Calculated properties

NbN in P-6m2, No. 187, solute K atoms, rich limits set by the pure elements or spontaneous vacancies, ignoring other compounds
functional: r2SCAN meta-GGA
remark: this method missed its lab check; a structure wasn't relaxed in its final electronic state; this route is in doubt
Q (V_Nb mechanism, equilibrium, Nb-rich, from the most stable site): 5.94 eV
equilibrium Ea for Nb-vacancy-assisted diffusion from the ground-state site, N-rich: 3.29 eV

4H-SiC:N (P63mc, 0.781% of Si sites, [N] = 3.8×10²⁰ cm⁻³), periodic array of neutral dopants, site beside 4 C (quasi-cubic), at the undoped r2SCAN lattice, site symmetry m, no spin-orbit coupling
functional: TASK on r²SCAN geometries
remark: not checked against measurements; another form is close in energy, and other methods may prefer it; other states lie between the host-like edges
calculated doping-induced change in the separation of the host-like conduction and valence band edges: 0.006 eV

an SnS-type monolayer of SiSe, uniform polarization reversal at fixed lattice, s is the path length over all atoms
functional: r²SCAN+rVV10
remark: not checked against measurements; the gap closes away from the polar form, so it's sensitive to the k-mesh; the gap closes, so it's sensitive to the k-mesh
E(s = 0.4 Å) − E(s = 0): 352.4 meV per 4-atom cell
E(s = 0.8 Å) − E(s = 0): 732.4 meV per 4-atom cell
E(s = 1.26 Å) − E(s = 0): 453.9 meV per 4-atom cell
E(s = 1.61 Å) − E(s = 0): 352.3 meV per 4-atom cell
E(s = 2 Å) − E(s = 0): 326.1 meV per 4-atom cell

alpha-quartz SiO2, Sn-Hf pair (Sn(Si)–Hf(Si)), charge +1, spin 1/2, about C1 symmetry, nucleus: Si with 4 O at 1.59 to 1.63 Å, 3.71 Å from the atom with the most spin, mean of 2 alike
functional: PBEsol on HSE06 geometries
remark: the isotropic part lacks core polarization
²⁹Si a_iso: 3.36 MHz
²⁹Si dipolar hyperfine coupling T (A∥ = a_iso + 2T): -0.41 MHz

Y-substituted polar orthorhombic HfO2 with Y on 12.5% of cation sites and 3.12% of the O sites vacant to compensate it, (001) film at 0% biaxial strain, one quasi-random Hf28Y4O62 cell, uniform polarization reversal with oxygen crossing the cation planes, through Pbcm
functional: HSE06 on r²SCAN+rVV10 geometries
calculated energy band gap (at the transition state): 4.87 eV

interstitial O near the interface of HfO2 on Ge(001), 0.5 Å into the Ge from interface 1, the upper (001) face of Ge against HfO2, bonded to 2 Ge at charge +2, bonded to 1 Ge + 1 Hf at charge -2
functional: HSE06 hybrid DFT
remark: one site in one model; shallow levels aren't counted; includes a wider rearrangement of the stack
preferred charge state for a Fermi level at the Ge valence-band edge: 2 e
charge state of lowest formation energy at the Ge conduction band minimum: 0.00 e

initially adsorbate-free Ru(0001) slab with O added at an areal density of 5.3 nm⁻², recoil ejection of Ru from the surface, kick along the outward normal to the Ru atom, which has 9 Ru-Ru and 2 Ru-O bonds to the surface and lies 1.21 Å below the highest atom, 0.76 nm² cell at 0 K, one trajectory after a recoil of 11.19 eV
functional: r²SCAN molecular dynamics
out-of-plane kinetic energy of the ruthenium atom at 13.1 fs: 9.17 eV
out-of-plane kinetic energy of the ruthenium atom at 24.27 fs: 7.64 eV
out-of-plane kinetic energy of the ruthenium atom at 38.78 fs: 6.61 eV
out-of-plane kinetic energy of the ruthenium atom at 51.82 fs: 5.58 eV
out-of-plane kinetic energy of the ruthenium atom at 69.2 fs: 4.24 eV
out-of-plane kinetic energy of the ruthenium atom at 87.2 fs: 3.10 eV

amorphous mixed oxide of indium, gallium and zinc in the atomic proportions 2:1:2, In atom (bonded to 6 O; 3.01 Å from the defect) at an O vacancy with one H 2.2 Å away (charge -1; as H on metal; the missing O was bonded to 3 In and 1 Ga; the metals nearest to the vacant site are Ga at 1.6 Å, In at 2.2 Å, In at 2.5 Å, In at 2.5 Å and Ga at 3.4 Å)
functional: HSE06 on r²SCAN geometries
remark: such values missed their lab check, which had only other elements; a learned potential made the glass; it may ionize in a larger cell; metals trap two of the electrons, and in HSE06 such forms are almost never as stable as charge +1
C_Q (e²qQ/h) of ¹¹⁵In: -105 MHz

HfSiO4 in I41/amd, No. 141, substitutional Sc on the Hf site, charge +1, spin 1, about C1 symmetry
functional: HSE06 hybrid DFT
remark: a lower, rearranged state exists
total spin-up minus spin-down population of the Hf atoms: -0.03 electrons
total spin-up minus spin-down population of the O atoms: 2.06 electrons
total spin-up minus spin-down population of the Sc atoms: -0.01 electrons
total spin-up minus spin-down population of the Si atoms: -0.03 electrons

O-doped AlSb (F-43m, 5.4×10²⁰ cm⁻³, 3.12% of Sb sites substituted), periodic array of neutral dopants, at the undoped r2SCAN+rVV10 lattice, site symmetry 3m, no spin-orbit coupling
functional: TASK on r²SCAN geometries
remark: not checked against measurements
O character at the bottom of the conduction band: 0.4 %
Ec(minority spin) − Ec(majority spin): 0.047 eV

interstitial Co in amorphous SrTiO3, charge 0, mean over cells
functional: PBEsol on r²SCAN geometries
remark: not checked against measurements; a learned potential made the glass; charge or spin leaves the guest in some cells; an electronic state is unsure
energy barrier to migrate 10 Å from the most stable site: 2.14 eV

hydroxylated w-ZnO(0001) with a bridging OH coverage of 5.6 nm⁻², C atom (bonded to O, and to O and Zn of the surface) of intact adsorbed CO, coverage 0.92 per nm²
functional: HSE06 ΔSCF on r²SCAN+rVV10 geometries
remark: the slab has an unscreened polarization field; the slab's own field lowers the top's lines by roughly 0.2 eV against the substrate's; a bond of the surface opens
C 1s core ionization energy (relative to the vacuum level of the surface with no adsorbate, calibrated using one experimental peak): 290.13 eV

β-Ga2O3 in C2/m, Hf on Ga's site next to interstitial O, in its lowest form at each charge
functional: HSE06 hybrid DFT
remark: not checked against measurements
P_min (q = -1, EF at VBM), lowest principal value of the elastic dipole tensor Pij (P > 0 for expansion): 16.8 eV
intermediate principal component of the defect elastic dipole in charge state -1, Fermi energy at the valence-band maximum, positive for a defect that expands the host: 22.8 eV
most positive principal value of the elastic dipole tensor for charge state -1, Fermi level pinned at the VBM (positive for an expansive defect): 23.5 eV

ZB GaAs, vacancy-Ga pair (v(As)–Ga(As)), net spin 1 μB at charge 0 and 0 μB at charge -1, in a metastable form at charge -1
functional: HSE06 hybrid DFT
acceptor ionization energy (0/−): 0.59 eV
E_CBM - E(0/−): 0.76 eV

Mn substituting for Ni at the Σ9 (221)[1-10] symmetric tilt grain boundary in CsCl-type NiAl, 1.35 solute atoms per nm²
functional: r²SCAN + Landauer transport
remark: this method missed its lab check on pure metals' clean boundaries; a lower structure may exist; what a magnetic solute adds depends strongly on the functional; may not be converged
additional specific resistance due to the solute: -0.020 fΩ m²
Sharvin-corrected specific resistance: 1.09 fΩ m²
mean reflection coefficient for electrons: 53.7 %
Landauer–Büttiker conductance per unit area: 0.4909 ×10¹⁵ S/m²

Si2Cl6* dissociation to 2 SiCl3* on the Si-terminated (112) surface of tetragonal MoSi2 with 12.1 F adatoms per nm², 1.24 nm² cell
functional: harmonic transition-state theory on optB88-vdW//rev-vdW-DF2
remark: the same calculation in rev-vdW-DF2 missed its lab check on clean surfaces' barriers; the surface itself rearranges; may include a further rebuilding of the surface; only an estimate, as no saddle converged; may be too fast, as any rise to the separated fragments isn't counted
log10 kf(200 °C) in s⁻¹: -16.6
log10 kf(300 °C) in s⁻¹: -11.3
log10 kf(400 °C) in s⁻¹: -7.5
log10 of the probability of reaction per impinging gas molecule at 300 °C, provided the layer does not block it: -21.6

initially bare Al(110), then modified (added F: 13.3 per nm²), recoil ejection of F from the surface, kick along the outward normal to the F atom, which has 1 F-Al bond to the surface and is outermost, 0.90 nm² cell at 0 K, one trajectory after a recoil of 9.392 eV
functional: r²SCAN molecular dynamics
F restoring force (t = 59.7 fs): 0.34 eV/Å

layer of O atoms adsorbed on the (100) surface of CoSi terminated by Co and Si, 5.1 O atoms/nm²
functional: RPBE on rescaled rev-vdW-DF2 geometries
remark: the same calculation in rev-vdW-DF2 missed its lab check on pure metals; the clean slab may be magnetic
average adsorption energy per O atom relative to H2O(g) − H2(g), negative if exothermic: 0.03 eV

m-ZrO2, Ta-N pair (Ta(Zr)–N(O)), charge 0, on the O site with 4 Zr at 2.15 to 2.27 Å, atom: Ta with 1 N at 1.98 Å and 6 O at 1.98 to 2.23 Å, part of the defect
functional: PBEsol ΔSCF on r²SCAN geometries
remark: such values missed their lab check, which had only other elements; the frozen core may make Ta's shifts 10 to 20% too large
Ta 4f core-level shift with respect to Ta_Zr in the +1 charge state: -0.76 eV

threefold-coordinated Ge atom with one dangling bond and three O neighbours, near the interface between GeO2 and Ge(001), 3.7 Å into the amorphous GeO2 from interface 2, total charge 0, reaction: Ge-H + HCl → Ge-Cl + H2
functional: r²SCAN+rVV10
remark: one path at one site in one model; an end point may not be fully relaxed; the reactants have a lower arrangement; not checked against measurements
activation energy of the forward reaction: 2.34 eV
total-energy change from initial to final state: 0.33 eV

rearranged form of amorphous HfO2 with F, then modified (added HF: 0.8 per nm²), recoil ejection of OH from the surface, kick along the outward normal to the group OH as a whole, which has 2 O-Hf bonds to the surface and whose O lies 2.52 Å below the highest atom, 1.19 nm² cell at 0 K
functional: r2SCAN meta-GGA
remark: not checked against measurements; a learned potential made the glass
energy to remove a neutral OH fragment to infinity without any relaxation: 6.55 eV

indium gallium oxide (amorphous, 3 In per 1 Ga), In atom (bonded to 6 O; 3.31 Å from the defect) at an O vacancy holding two H (charge +2; as one H on metal and a hydroxyl; the missing O was bonded to 2 In and 2 Ga; nearest metals Ga at 1.8 Å, In at 2.4 Å, Ga at 2.4 Å, In at 2.4 Å and Ga at 3.4 Å)
functional: r2SCAN meta-GGA
remark: not checked against measurements; a learned potential made the glass; without the cell's charged background, about 0.2 eV higher per unit of positive charge; with the core hole its sign may differ
initial-state contribution to the In 1s binding energy shift from the average over In atoms in the defect-free film: -0.53 eV
initial-state indium 1s core-electron binding energy minus that of the same atom without the defect: 0.06 eV

α-Al2O3 in R-3c, N on O's site next to Zr on Al's site, in its lowest form at each charge
functional: HSE06 hybrid DFT
remark: not checked against measurements
defect relaxation volume in charge state +1 at EF = E_VBM: 12.5 Å^3
ΔV_rel (q = +1, EF = EC): 20.7 Å^3

amorphous In-Zn oxide (In:Zn = 1:3), Zn atom (bonded to 4 O at 1.98 to 2.08 Å), defect-free, quenched sample 6
functional: LAK on r²SCAN geometries
remark: such values missed their lab check; a learned potential made the glass
QCC C_Q for Zn-67: 21.4 MHz

one Ti atom on a free-standing 1H-MoSe2 sheet missing one complete MoSe_6 trigonal prism
functional: HSE06+rVV10 on r²SCAN+rVV10 geometries
remark: not checked against measurements; may not be converged; the empty opening is metastable; leaving the opening costs more
through-sheet diffusion barrier from the deepest site: 1.17 eV

ion-pair process e⁻ + Mn(CF3)(CO)5 → [Mn(CF3)(CO)4]⁻ + [CO]⁺ + e⁻ (gas phase)
functional: ωB97M-V//ωB97X-D3(BJ)
remark: not checked against measurements; far from the other functionals
thermochemical threshold at 0 K: 13.31 eV

H-terminated Ge(001)-(2×1) except at the reaction site, reaction Ge2H6(g) → GeH3* + GeH3* (dissociative adsorption; GeH3 goes to the Ge atom and GeH3 to the Sn atom) at neighbouring atoms of two dimers in one row (bare Ge and bare Sn), 2.56 nm² cell
functional: transition-state theory on rev-vdW-DF2//r²SCAN+rVV10
remark: r2SCAN+rVV10 missed its lab check on barriers; a lower path may exist
log10 of the rate in s⁻¹ per unoccupied site for gas-phase reactant at 1 Torr crossing the barrier at 300 °C: -2.6
log10 of the rate in s⁻¹ per unoccupied site for gas-phase reactant at 1 Torr crossing the barrier at 400 °C: -2.1
log10 of the rate in s⁻¹ per unoccupied site for gas-phase reactant at 1 Torr crossing the barrier at 500 °C: -1.6
log10 of the rate constant in s⁻¹ from the adsorbed state at 300 °C: 4.8
log10 of the rate constant in s⁻¹ from the adsorbed state at 400 °C: 5.9
log10 of the rate constant in s⁻¹ from the adsorbed state at 500 °C: 6.7

H3PO4-assisted hydrolysis of the Si–O bond in the SiO2 cluster model SiF3-OSi(OH)F2 in aqueous solution, 3 further explicit waters, etchant at 1 mol/L, associative path
functional: ωB97M-V/SMD//B3LYP-D4
remark: this method missed its lab check
Gibbs energy change ΔG for forming the prereaction complex from the separated reactants at 25 °C: 3.3 kJ/mol
Gibbs free energy of the first intermediate (adduct) relative to the separated reactants at 25 °C: 7.4 kJ/mol
ΔG of TS2 vs. separated reactants (H transfer, 25 °C): 8.6 kJ/mol
ΔG(separated reactants → adduct Int2) at 25 °C: 0.0 kJ/mol
Gibbs free energy of the third intermediate (adduct) relative to the separated reactants at 25 °C: 32.6 kJ/mol
fourth transition-state free energy with respect to infinitely separated reactants (silicon–oxygen bond cleavage, 25 °C): 37.8 kJ/mol

gaseous SeH(OSiMe3), name: hydrido(trimethylsiloxo)selenium
functional: binary-encounter-Bethe (BEB) theory on Hartree-Fock orbitals with an ωB97M-V threshold
remark: not checked against measurements
electron-impact TICS at 70 eV: 17.1 Å²
electron-impact TICS at 100 eV: 16.6 Å²
electron-impact TICS at 200 eV: 13.0 Å²
electron-impact TICS at 500 eV: 7.53 Å²
electron-impact TICS at 1000 eV: 4.54 Å²

hexagonal La2O3(0001) hydroxylated to 10.0 OH groups per nm², band of the bend of OH bonded to three La (the lower in wavenumber of 2 such; one mode per cell) at the reacting site before the step O-H* + SiMe3(NMe2) → O-SiMe3* + HNMe2, 1.2 nm² cell
functional: DFT (PBEsol)
remark: not checked against measurements; one of several forms of this termination
IR intensity per cell with the field normal to the surface: 0.1 km/mol

supported Bi_3 cluster on bare β-phase Si3N4(0001), lowest form found, unreacted with the surface
functional: r²SCAN+rVV10
remark: this method missed its lab check; the surface is metastable, as it has a lower form
Eb/n relative to isolated adatoms (positive = attractive): 0.75 eV
ΔE for detaching one adatom to infinite separation on the surface: 1.11 eV
E_bind per atom, free-atom reference (positive = stable): 3.58 eV

Si(100)-(2×1):H,NH2 with one of each on every dimer and all NH2 along the same edge of the row, Si atom (in H2ISi; bonded to 2 H and I, and to N of the surface) of reacted SiH2I2 (split into H2ISi (on N) and I (with no bond to the surface)), coverage 0.85 per nm²
functional: HSE06 ΔSCF on r²SCAN+rVV10 geometries
remark: not checked against measurements; other products may be lower
chemical shift of the silicon 2p3/2 binding energy relative to Si with 2 H and 2 I neighbours in SiH2I2 vapour: -1.64 eV